formula; space group; case; functional; calculated band gap [eV]
C18H10F3NO6S4; P-1; at a pressure of 2 GPa; PBE0; 2.4